Simulation summary

(001)-oriented RuSiAsP surface (Pmc2_1, #26) by GGA-PBEsol => surface energy per unit area 1.38 J/m²
Al5As3Se3 (Cm), (010) surface by r2SCAN+rVV10 => surface energy per unit area 0.74 J/m²